Simulation summary

Calculations on the reaction Ta(NMe2)5 → Ta(NMe2)4* + NMe2* (Ta(NMe2)5 = pentakis(dimethylamido)tantalum) on clean (110) surface of tungsten (1.13 nm² supercell) with optB88-vdW//r²SCAN+rVV10 (remark: r2SCAN+rVV10 missed its lab check on barriers) yield a transition-state energy (relative to the separated reactants) of -1.95 eV.

With r²SCAN+rVV10, we obtain for the reaction O-H* + MoOF4 → O-MoOF3* + HF on Cu2O(100) model of the Cu native oxide, with 5.6 bridging OH sites per nm² (1.43 nm² supercell) (remark: this method missed its lab check on barriers; a lower path may exist) a transition-state energy (relative to the separated reactants) of -1.14 eV.

With r²SCAN+rVV10, we obtain for the reaction [C5H7O2]* + Hf(NMe2)4 → NMe2* + [C5H7O2]Hf(NMe2)3* (Hf(NMe2)4 = tetrakis(dimethylamido)hafnium) at a full inhibitor layer of acetylacetone (enol) (bound by Hacac + OH* → C5H7O2* + H2O; 3.3 per nm²), less one molecule per cell, on amorphous HfO2 with 6.7×10¹⁴ OH/cm² (1.19 nm² supercell) (remark: not checked against measurements; from a constrained structure, not a true saddle; one patch of a glass that a learned potential made; the constraint may raise the top) a transition-state energy (relative to the separated reactants) of 1.09 eV and an activation barrier (from the adsorbed state) of 1.85 eV.

With rev-vdW-DF2//r²SCAN+rVV10, we obtain for the reaction RuO4 → RuO4* (in which the surface's Si-N bond parts) at a full inhibitor layer of 2,2,6,6-tetramethyl-3,5-heptanedione (enol) (bound by Hthd + NH2* → C11H19O2* + NH3; 1.7 per nm²), less one molecule per cell, on amorphous Si3N4 with surface densities of 4.3 NH2 and 4.3 NH per nm² (1.16 nm² supercell) (remark: not checked against measurements; from a constrained structure, not a true saddle; its edge-sharing tetrahedra may be unusually reactive; one patch of a glass that a learned potential made; the reference layer relaxed to a lower form; the slab has a lower form) a transition-state energy (relative to the separated reactants) of 3.62 eV, an activation barrier (from the adsorbed state) of 4.29 eV and a shift of the transition-state energy by the inhibitor (inhibited less uninhibited surface, each at its best site) of 3.29 eV.

With r²SCAN+rVV10, we obtain for the reaction PH3 → PH2* + H* (with the H going to the surface's O) on amorphous Al2O3 with 7.2×10¹⁴ OH/cm² (1.11 nm² supercell) (remark: this method missed its lab check on barriers; one patch of a glass that a learned potential made; other bonds change too; the slab has a lower form) a transition-state energy (relative to the separated reactants) of 0.82 eV.

With PBE0-D3(BJ) on r²SCAN+rVV10 geometries, we obtain for the reaction Si-O + NH3 → Si-NH2 + H-O of one molecule with one Si-O bond in Si4O5N2 in the amorphous state (scissile bond of 1.65 Å chosen to give a low-energy transition structure, attacked Si center bearing 2 O and 2 N, departing O 2-fold coordinated by Si with a bond angle of 91°) (remark: barely checked against measurements; a learned potential made the glass; probably about 0.2 eV too low, to judge by coupled cluster on molecules) a transition-state energy (relative to the free gas and the empty glass) of 0.15 eV and an activation barrier (from the molecule's lowest state beside the bond) of 0.62 eV.

With rev-vdW-DF2//r²SCAN+rVV10, we obtain for the reaction HfCp(NMe2)3 → C11H22HfN3* + H* (by C-H scission; HfCp(NMe2)3 = (cyclopentadienyl)tris(dimethylamido)hafnium) at a full inhibitor layer of iodoethane (bound by EtI → C2H5* + I*; 2.7 per nm²), less one molecule per cell, on bare Cu(111) (1.48 nm² cell) (remark: not checked against measurements) a transition-state energy (relative to the separated reactants) of -0.23 eV, an activation barrier (from the adsorbed state) of 0.73 eV and a shift of the transition-state energy by the inhibitor (inhibited less uninhibited surface, each at its best site) of 0.11 eV.

Calculations on the reaction O-H* + WCl5 → O-WCl4* + HCl at a full inhibitor layer of bis(dimethylamino)dimethylsilane (bound by SiMe2(NMe2)2 + H* → SiC4H12N* + C2H7N; 2.1 per nm²), less one molecule per cell, on amorphous SiO2 with 4.1×10¹⁴ OH/cm² (1.45 nm² supercell) with rev-vdW-DF2//r²SCAN+rVV10 (remark: not checked against measurements; one patch of a glass that a learned potential made; the reference layer relaxed to a lower form; the slab has a lower form) yield a transition-state energy (relative to the separated reactants) of 0.24 eV, an activation barrier (from the adsorbed state) of 1.04 eV, a shift of the transition-state energy by the inhibitor (inhibited less uninhibited surface, each at its best site) of 0.59 eV, a reaction energy (from the separated reactants to the adsorbed products) of -0.23 eV and a reaction energy (from the separated reactants to the separated products) of -0.12 eV.